DFT results

- Cd2Zn3Se4Te (space group Imm2), -1.5% biaxial strain in the (001) plane: DFT-PBE (remark: doubtful) mh* (harmonic average over directions) 0.571 m_e
- Na3PO4 (space group I-42m), on the lattice of Na3VO4: DFT (LDA) (remark: doubtful) mh* (harmonic average over directions) 5.284 m_e
- Sb3AsSe3 (space group R3m): PBE+D3(BJ) mh* (harmonic average over directions) 0.742 m_e
- Ge2Si (space group No. 74): DFT (LDA) mh* (harmonic average over directions) 0.102 m_e
- Cu2ScGaO4 (space group P-3m1): mBJ (remark: doubtful) mh* (harmonic average over directions) 2.305 m_e
- GaY2LaO6 (space group No. 156): DFT-PBEsol (remark: doubtful) mh* (harmonic average over directions) 6.022 m_e
- strontium aluminum niobate (Sr2AlNbO6) (space group No. 123), -3% (100) biaxial strain: DFT-PBEsol (remark: doubtful) mh* (harmonic average over directions) 1.221 m_e
- AlGaInP3 (space group No. 8), +1.5% (100) biaxial strain: DFT (r2SCAN) mh* (harmonic average over directions) 0.249 m_e
- Ba2ZrTiO6 (space group Pmm2): mBJ (remark: doubtful) mh* (harmonic average over directions) 1.624 m_e
- Al3ScN4 (space group No. 8): SCAN (remark: doubtful) mh* (harmonic average over directions) 3.095 m_e
- CdMnS2 (space group Cm), +1.2% uniaxial strain along [100]: DFT (LDA) (remark: doubtful) mh* (harmonic average over directions) 0.777 m_e
- molybdenum(IV) sulfide (MoS2), sheet, biaxial in-plane strain ε = -1.2%: DFT (r2SCAN) mh* (harmonic average over directions) 0.557 m_e, strain energy 5.107 meV per atom, average in-plane stress σ2D (+ tensile, − compressive) -2.223 N/m
- Al7P4As2Sb (space group No. 8): PBE+D3(BJ) mh* (harmonic average over directions) 0.355 m_e
- 3C-silicon carbide (space group No. 216), ε_[001] = -1%, uniaxial: DFT (LDA) mh* (harmonic average over directions) 0.493 m_e; vs experiment: unstrained SiC (3C, F-43m): hole mass = 0.45 m_e
- TaBiBa2O6 (space group No. 25): r²SCAN+rVV10 (remark: doubtful) mh* (harmonic average over directions) 1.023 m_e
- orthorhombic zinc silicon nitride: PBEsol+D3 mh* (harmonic average over directions) 1.191 m_e
- NaLiV2O4 (space group P-3m1): DFT-PBE mh* (harmonic average over directions) 0.944 m_e, Hill shear modulus 113.0 GPa, Young's modulus (Voigt–Reuss–Hill average) 274.8 GPa, elastic constant C11 382.7 GPa, elastic constant C12 107.6 GPa
- InSc2YN4 (space group No. 160): DFT-PBEsol mh* (harmonic average over directions) 0.404 m_e
- GaAl2InO6 (space group No. 146), +3% (0001) biaxial strain: BLYP+D3(BJ) (remark: doubtful) mh* (harmonic average over directions) 2.009 m_e
- ZrHf3O8 (space group No. 121): mBJ (remark: doubtful) mh* (harmonic average over directions) 1.496 m_e
- zirconium titanate (ZrTiO4) (space group No. 119), +2% biaxial strain parallel to (001), zero out-of-plane strain: DFT-PBE mh* (harmonic average over directions) 2.892 m_e, strain energy 13.08 meV per atom, mean in-plane normal stress in the tension-positive convention 7.533 GPa
- CdZnGeSiO6 (space group No. 146): DFT-PBEsol (remark: doubtful) mh* (harmonic average over directions) 2.203 m_e
- B1 lithium chloride, +3% (110) biaxial strain: DFT (r2SCAN) (remark: doubtful) mh* (harmonic average over directions) 1.171 m_e
- BiGaO4 (space group No. 152): DFT-PBEsol (remark: doubtful) mh* (harmonic average over directions) 5.284 m_e
- YGa2Al3N6 (space group P3m1), +1% biaxial strain in the (11-20) plane: GLLB-SC mh* (harmonic average over directions) 1.334 m_e
- hafnium titanate (HfTiO4) (space group No. 18), -3% (001) biaxial strain: DFT-PBE mh* (harmonic average over directions) 1.201 m_e, mean in-plane normal stress in the tension-positive convention -9.919 GPa
- Re2O4Cl5 (space group No. 1), +1.5% (001) biaxial strain: r²SCAN+rVV10 (remark: doubtful) mh* (harmonic average over directions) 5.365 m_e
- GaIn2Se3, sheet, uniaxial strain εxx = +1%, x ∥ shortest lattice vector: DFT-PBEsol mh* (harmonic average over directions) 3.086 m_e, strain energy 0.527 meV per atom, in-plane uniaxial stress (+ tensile, − compressive) 0.543 N/m
- ZnMg5O6 (space group No. 12): DFT-PBEsol mh* (harmonic average over directions) 1.652 m_e
- potassium aluminum tetrafluoride (KAlF4) (space group No. 65): DFT-PBEsol (remark: doubtful) mh* (harmonic average over directions) 2.605 m_e
- Zr2LaKO6 (space group No. 121), +2.4% biaxial strain parallel to (001), zero out-of-plane strain: DFT (r2SCAN) mh* (harmonic average over directions) 1.417 m_e, mean in-plane normal stress in the tension-positive convention 7.871 GPa
- ZnMgSe2 (space group No. 156): GLLB-SC mh* (harmonic average over directions) 0.425 m_e